| Compound | Case | Theory | Remark | Isotropic ¹³⁹La hyperfine coupling a [MHz] | Axial ¹³⁹La hyperfine coupling b (A∥ = a + 2b) [MHz] |
|---|---|---|---|---|---|
| A-type La2O3 | Zr–vacancy defect pair (Zr_La–Va_O), charge -2, spin 3/2, on the O site with 4 La at a mean 2.39 Å, about C3v symmetry, nucleus: La with 6 O at 2.39 to 2.99 Å, with the most spin, mean of 3 alike | r2SCAN on HSE06 geometries | hardly checked against measurements for such a metal; the orbital term is left out, and may be large; the isotropic part lacks core polarization | 82.3 | 5.90 |